First-principles data

According to HSE06//r2SCAN+rVV10, 0.7 nm⁻² HCl adsorbed on β-Si₃N₄(0001) with 6.0 nm⁻² OH and 6.0 nm⁻² NH (cell area 1.50 nm²) (remark: the starting surface has a lower form) has a vacuum potential energy step change from the unmodified surface, relative to the deep-slab potential of 0.44 eV.